Computed values

At the PW91 level, trigonal MgCdMnO₃ [P3m1, No. 156] (in the unit cell of MgCdZnO₃) shows a magnetization M of 0.82 Bohr magnetons per atom.
According to PBEsol, monoclinic hafnium(IV) oxide [P2₁/c, No. 14] (+1.2% isotropic strain within the (001) plane) (remark: doubtful) has a directional harmonic mean hole mass ⟨1/m_h*⟩⁻¹ of 2.479 m₀.
At the PBEsol level, TaNb2C3 [Immm] shows a N(E) within ~0.2 eV of E_F of 0.339 states/eV per atom.
According to PET-OMat-S (machine-learned potential), MgSnSeTe [P4/mmm] (+1.5% uniaxial strain along [110]) has an energy difference ΔE with respect to the unstrained lattice of 1.870 meV per atom and a uniaxial tensile stress (negative in compression) of 1.431 GPa.
According to BLYP, cubic scandium(III) fluoride [Pm-3m, No. 221] has a calculated band gap of 6.00 eV.
According to PBE, cubic tricesium antimonide has a volume of 51.1 A^3/atom.
At the PBEsol level, triclinic Cu₂ZnSnSTe₃ [P1, No. 1] (under uniaxial strain of -3.6% in the [001] direction, other dimensions fixed) shows a ⟨d_NN⟩ of 2.383 Å, a minimum distance from Cu to its nearest neighbors of 2.227 Å and a maximum first-shell bond length around copper of 2.558 Å.
According to revPBE+D3(BJ)-ATM, ScInN2 [P3m1] (-3% biaxial strain in the (0001) plane) has an energy difference ΔE with respect to the unstrained lattice of 18.75 meV per atom and an average in-plane stress (tensile positive) of -7.005 GPa.